{"compound": "CHOH/Rh(211) (methylcyclopentadienyl precoverage 1.7 nm⁻²)", "system": "slab cell with a surface area of 1.78 nm²", "method": "rev-vdW-DF2", "remark": "the layer has a lower arrangement that the search missed", "shortest C–Rh bond length between adsorbate and surface [Å]": 2.04, "C–H bond length in the adsorbate [Å]": 1.11, "C–O bond length in the adsorbate [Å]": 1.36, "O–H bond length in the adsorbate [Å]": 1.00}